First-principles data

Crystal  Space group  Theory  Result
YCuOS  P4/nmm  DFT-LDA  mean atomic volume 14.1 Å3/atom
AlIn3S8  Cm  optPBE-vdW  hole effective mass m_h* harmonically averaged over directions 0.823 m0